| Compound | Method | Shortest bond from adsorbate Ti to surface Si [Å] | Shortest bond from adsorbate Ti to surface Ti [Å] | Shortest bond from adsorbate F to surface Ti [Å] | Longest Ti-F bond length within the adsorbate [Å] |
|---|---|---|---|---|---|
| TiF₃/C54-TiSi₂(131) (Si/Ti-terminated, axis convention a < b < c) | rev-vdW-DF2 | 2.60 | 3.02 | 2.00 | 1.96 |